Calculated properties

When a surface W atom (bonded to H and 10 W, and to C and Pt of the adsorbate; 0.1 Å above the adsorbate-free surface's top heavy atom) beside reacted Pt(MeCp)Me3 (split into C8H13Pt (on W) and CH3 (on W)) on pristine W(110) (surface coverage 0.88 nm⁻²) is calculated with r²SCAN ΔSCF on r²SCAN+rVV10 geometries (remark: its lab check passed, but had no case like this; other products may be lower), the W 4f7/2 XPS peak position on a Fermi-referenced binding-energy scale calibrated with one measured line is 31.35 eV, the ΔBE(W 4f7/2) vs. the substrate peak is -0.05 eV, the initial-state contribution to the substrate-referenced tungsten 4f7/2 binding-energy shift is 0.09 eV and the W 4f7/2 final-state shift vs. the substrate line is -0.14 eV.